First-principles data

amorphous In-Ga-Zn oxide (In:Ga:Zn = 2:1:1), O atom (bonded to 4 In; 3.83 Å from the defect) at interstitial H (charge -1; as a hydroxyl; nearest metals Zn at 2.6 Å, Ga at 2.7 Å, In at 2.7 Å, In at 2.7 Å and Zn at 3.1 Å)
functional: LAK on r2SCAN geometries
remark: such values missed their lab check; a learned potential made the glass; it may ionize in a larger cell; metals trap two of the electrons, and in HSE06 such forms are almost never as stable as charge +1
C_Q (e²qQ/h) of ¹⁷O: -2.04 MHz

amorphous mixed oxide of indium, gallium and zinc in the atomic proportions 1:3:2, O atom (bonded to 1 In and 2 Ga; 2.57 Å from the defect) at an O vacancy (charge +2; the missing O was bonded to 2 In, 1 Ga and 1 Zn; nearest metals Zn at 2.2 Å, In at 2.3 Å, In at 2.3 Å, Ga at 2.9 Å and Ga at 3.2 Å)
functional: r2SCAN
remark: such values missed their lab check; a learned potential made the glass
C_Q (e²qQ/h) of ¹⁷O: 4.21 MHz
electric field gradient asymmetry parameter: 0.36

amorphous Ga₂O₃, O atom (bonded to 3 Ga; 2.81 Å from the defect) at an O vacancy holding one H (charge +1; as H on metal; the missing O was bonded to 3 Ga; nearest metals Ga at 1.9 Å, Ga at 1.9 Å, Ga at 2.2 Å, Ga at 3.2 Å and Ga at 3.4 Å)
functional: r2SCAN
remark: such values missed their lab check; a learned potential made the glass
C_Q (e²qQ/h) of ¹⁷O: 5.11 MHz
electric field gradient asymmetry parameter: 0.35

amorphous Ga-Zn oxide (Ga:Zn = 5:1), O atom (neighbours Ga at 1.80 Å (which has 4 O), Ga at 1.81 Å (4 O); 3.35 Å from the defect) at an O vacancy (charge 0; the missing O was bonded to 3 Ga; nearest metals Ga at 1.5 Å, Ga at 1.7 Å, Ga at 2.4 Å, Ga at 3.1 Å and Ga at 3.4 Å)
functional: LAK on r2SCAN geometries
remark: such values missed their lab check; a learned potential made the glass
C_Q (e²qQ/h) of ¹⁷O: -4.37 MHz
electric field gradient asymmetry parameter: 0.56

amorphous mixed oxide of indium, gallium and zinc in the atomic proportions 2:3:1, O atom (bonded to 2 In and 1 Ga; 2.85 Å from the defect) at interstitial H (charge -1; as H on metal; nearest metals Ga at 1.7 Å, Zn at 1.7 Å, Ga at 2.5 Å, In at 3.5 Å and In at 3.6 Å)
functional: HSE06 on r2SCAN geometries
remark: such values missed their lab check; a learned potential made the glass; usually not the lowest form at this charge; includes a lasting rearrangement of the glass
C_Q (e²qQ/h) of ¹⁷O: 5.52 MHz

low-density amorphous InGaZnO₄ (5.53 g/cm³), O atom (bonded to 1 In, 1 Ga and 1 Zn; to 2 In, 1 Ga and 1 Zn without the defect; 3.57 Å from the defect) at an O vacancy with one H 2.7 Å away (charge -1; as H on metal; the missing O was bonded to 1 Ga and 2 Zn; the metals nearest to the vacant site are Ga at 1.4 Å, Zn at 1.8 Å, Ga at 2.9 Å, Zn at 3.4 Å and Ga at 3.7 Å)
functional: LAK on r2SCAN geometries
remark: such values missed their lab check; a learned potential made the glass; metals trap two of the electrons, and in HSE06 such forms are almost never as stable as charge +1
C_Q (e²qQ/h) of ¹⁷O: 3.57 MHz

amorphous mixed oxide of indium, gallium and zinc in the atomic proportions 3:2:1, O atom (bonded to 1 In, 1 Ga and 1 Zn at 1.85 to 2.08 Å), pristine, quenched model 7
functional: r2SCAN
remark: such values missed their lab check; a learned potential made the glass
C_Q (e²qQ/h) of ¹⁷O: 5.83 MHz
electric field gradient asymmetry parameter: 0.16

amorphous mixed oxide of indium, gallium and zinc in the atomic proportions 1:1:2, O atom (bonded to 3 In and 1 Zn; 3.10 Å from the defect) at an O vacancy (charge 0; the missing O was bonded to 2 In, 1 Ga and 1 Zn; nearest metals Ga at 1.6 Å, In at 1.9 Å, Zn at 2.3 Å, In at 2.7 Å and Ga at 3.0 Å)
functional: HSE06 on r2SCAN geometries
remark: such values missed their lab check; a learned potential made the glass; includes a lasting rearrangement of the glass
C_Q (e²qQ/h) of ¹⁷O: -3.08 MHz

indium gallium oxide (amorphous, 2 In per 1 Ga), O atom (bonded to 3 In and 1 Ga; 3.28 Å from the defect) at an O vacancy (charge 0; the missing O was bonded to 2 In and 1 Ga; nearest metals In at 1.7 Å, In at 1.9 Å, Ga at 2.0 Å, In at 3.6 Å and In at 3.8 Å)
functional: LAK on r2SCAN geometries
remark: such values missed their lab check; a learned potential made the glass
C_Q (e²qQ/h) of ¹⁷O: -4.40 MHz

amorphous mixed oxide of indium, gallium and zinc in the atomic proportions 10:1:1, O atom (bonded to 3 In and 1 Ga; 2.88 Å from the defect) at an O vacancy with one H 3.6 Å away (charge -1; as H on metal; the missing O was bonded to 3 In and 1 Zn; the metals nearest to the vacant site are In at 1.7 Å, In at 2.0 Å, In at 2.3 Å, In at 3.5 Å and In at 3.9 Å)
functional: r2SCAN
remark: such values missed their lab check; a learned potential made the glass; it may ionize in a larger cell; metals trap two of the electrons, and in HSE06 such forms are almost never as stable as charge +1
C_Q (e²qQ/h) of ¹⁷O: -3.21 MHz
electric field gradient asymmetry parameter: 0.56

indium zinc oxide (amorphous, 1 In per 2 Zn), O atom (bonded to 2 In and 2 Zn; 3.03 Å from the defect) at an O vacancy (charge +2; the missing O was bonded to 2 In and 2 Zn; nearest metals In at 2.4 Å, Zn at 2.5 Å, Zn at 2.7 Å, In at 2.8 Å and Zn at 2.9 Å)
functional: r2SCAN
remark: such values missed their lab check; a learned potential made the glass; includes a lasting rearrangement of the glass
C_Q (e²qQ/h) of ¹⁷O: -2.64 MHz
electric field gradient asymmetry parameter: 0.65

indium gallium oxide (amorphous, 1 In per 2 Ga), O atom (bonded to 2 In and 1 Ga; 2.33 Å from the defect) at an O vacancy (charge +2; the missing O was bonded to 2 In and 1 Ga; nearest metals Ga at 2.1 Å, In at 2.2 Å, In at 2.4 Å, Ga at 2.9 Å and Ga at 3.4 Å)
functional: HSE06 on r2SCAN geometries
remark: such values missed their lab check; a learned potential made the glass
C_Q (e²qQ/h) of ¹⁷O: 6.77 MHz